Mg2SSe [P3m1, #156] was studied in DFT (LDA), where its calculated direct band gap equals 2.764 eV.